Computed values

compound  space group  system  method  remark  result  experiment
Cd5STe4  R3m  (11-20) surface, 4.5 Å film  DFT-PBEsol  -  surface energy per unit area 0.22 J m⁻²  -
CaLaGaS4  P21/m  -  DFT-HSE06  -  ρ_calc 3.785 g/cm³; mean NN distance 2.413 Å; length of lattice vector a 6.601 Å; b 6.670 Å; lattice parameter c 7.863 Å; cell angle beta (conventional cell) 107.2 °  -
Al3GaSn4Te4  #6  -  rVV10  -  arithmetic mean of the Voigt and Reuss shear moduli 13.27 GPa; Young's modulus (Voigt–Reuss–Hill average) 34.27 GPa; maximum phonon frequency at Γ (simulation cell) 322.1 cm-1; energy relative to the composition-weighted average of GaSnTe and AlSnTe in their R-3m forms -2.121 meV per atom; Voigt-Reuss-Hill Poisson ratio ν_VRH 0.292  -
Mg2Zn2S3Se  #160  -  HISS  -  computed largest E_g near the Fermi energy 3.559 eV; computed highest occupied to lowest unoccupied eigenvalue gap 3.559 eV  -
ZrS2  R-3m  sheet, 5 layers  HISS  -  computed smallest direct gap 3.016 eV  -
IrRhZnSi(110) slab  #216  10.4 Å slab  DFT-HSE06  -  E_vac − E_F 5.07 eV  -
CrPd4Au4(100) slab  #139  8.4 Å slab  DFT-PBEsol  not the ground state  net spin moment 0.37 μ_B/atom  -
ScNi4Ga  #65  neutral Sc-site vacancy, 36-atom simulation cell  DFT-PBEsol  -  average DOS within approximately ±0.4 eV of the Fermi level 0.797 states/eV per atom  -
Sc3BiTe2  Immm  (001) surface, 12.4 Å film  DFT-HSE06  -  computed bandgap 0.00 eV  -
ZrCu2Ga  #194  Hf incorporated on the Zr sublattice, 1/8 substitution  DFT-r2SCAN  -  average DOS within approximately ±0.4 eV of the Fermi level 0.403 states/eV per atom  -
alpha-cristobalite silicon dioxide(001) slab  -  8.8 Å slab  DFT-PBEsol  -  computed bandgap 3.62 eV  bulk SiO2 (quartz, P3121): band gap = 9.0 eV (approximate)
RuAl2  #139  vanadium incorporated on the Al sublattice, 1/18 substitution  PET-OMat-S (machine-learned potential)  -  substitution energy 1.46 eV  -
SrCuMnTe3  #11  -  MACE-MPA-0 (machine-learned potential)  -  enthalpy of formation -0.66 eV per atom  -
stannite Cu2ZnSiTe4  I-42m  Co substituting for Si, 1 in 4  DFT-r2SCAN  doubtful: the moment doesn't fit the electron count, so bands are partly filled on this k-mesh  net μ_spin per cell 2.199 Bohr magnetons; max. atomic spin moment m_s 2.114 Bohr magnetons  -
CsTlTe(11-20) slab  #156  14.9 Å slab  DFT-HSE06  -  electron affinity 1.71 eV  -
Ba2Sc2Sb2P(100) slab  #139  7.4 Å slab  DFT-PBEsol  -  average DOS within approximately ±0.2 eV of the Fermi level 0.809 states/eV per atom  -
Ni2AgCu5(110) slab  #25  10.4 Å slab  GAM  -  average DOS within approximately ±0.2 eV of the Fermi level 0.529 states/eV per atom  -
C15 NbCo2  #227  -  r²SCAN+rVV10  -  average DOS within approximately ±0.4 eV of the Fermi level 1.440 states/eV per atom  -
HfTiIr4Zn2  #123  Mn incorporated on the Ti sublattice, 1/4 substitution  DFT-PBEsol  -  spin polarization ratio near the Fermi energy 38.21 %; net μ_spin per cell 3.529 Bohr magnetons; max. atomic spin moment m_s 3.216 Bohr magnetons  -
MgHgZn2S4(11-20) slab  #160  9.8 Å slab  rMS-RPBEl  -  electron affinity 3.60 eV  -
Cs2In2As2S  -  thin (110)-oriented layer, film thickness ~12 Å, plane indexed on the ordered lattice, Tl replacing the outermost Cs atoms  SCAN+rVV10  -  valence band maximum below the vacuum level 5.00 eV  -
Na2TcI6  #148  -  vdW-DF  -  average DOS within approximately ±0.4 eV of the Fermi level 0.846 states/eV per atom  -
MgPd8  #139  -  DFT-PBEsol  -  computed bandgap 0.00 eV  -
4H-BaCrO3  P63/mmc  neutral O vacancy (site 2 of 2), 40-atom cell  DFT-HSE06  not the ground state  net μ_spin per cell 18 Bohr magnetons; max. atomic spin moment m_s 2.388 Bohr magnetons  -
Hf2ZrS4Se2  #8  free-standing 2D crystal, 1 ML  HSE06+D3  -  valence band maximum below the vacuum level 6.51 eV  -
Pd6SnTe2  #189  -  DFT-PBEsol  -  length of lattice vector a 7.464 Å; lattice parameter c 3.204 Å  -
InSn2Se4  I-42d  (110) surface, 7.0 Å film  DFT-PBEsol  -  surface energy per unit area 0.33 J m⁻²  -
InAl5P4Sb2  #156  -  MS1  -  average DOS within approximately ±0.4 eV of the Fermi level 0.086 states/eV per atom  -
Ti3Cu2(110) slab  #139  8.7 Å slab  DFT-HSE06  doubtful: it includes the strain energy of another functional's geometry  surface energy per unit area 1.82 J m⁻²  -
Ta4Ir5Zn  #123  neutral antisite Zn on the Ta sublattice (site 2 of 2), 40-atom simulation cell  DFT-PBEsol  -  average DOS within approximately ±0.4 eV of the Fermi level 0.642 states/eV per atom  -
Fe3PtN  #166  O incorporated on the N sublattice, 1/7 substitution  HISS  -  net μ_spin per cell 67.16 Bohr magnetons; max. atomic spin moment m_s 3.322 Bohr magnetons  -
LaAu2Ag2  I4/mmm  -  DFT-r2SCAN  -  mean atomic volume 22.1 Å³ per atom  -